Calculated properties

monoclinic HfO2 [P21/c], N(O)-Ba(Hf) by HSE06 (remark: Ba_Hf–N_O(+4) may not be converged; the host may rearrange around Ba_Hf–N_O(+4); the host may rearrange around Ba_Hf(+1); a lower state of Ba_Hf(+1) may be missing; the host may rearrange around N_O(+6); N_O(+6) may not be converged) -> complex binding energy (> 0 is attractive) for Fermi level at the host's own trapped hole's level 0.90 eV